{"formula": "the Σ37 (610)[001] symmetric tilt grain boundary in fcc Cu", "xc": "DFT-PBEsol", "remark": "not checked against measurements", "work of separation of the interface [J m⁻²]": 2.95}
{"formula": "W-W contact between bcc (110) faces with interfacial O at 7 at/nm²", "case": "stack given from the bottom upwards, close-packed rows aligned", "xc": "DFT-r2SCAN", "remark": "this method missed its lab check; an idealized interface", "work of separation W_sep at the weakest plane [J m⁻²]": 3.86}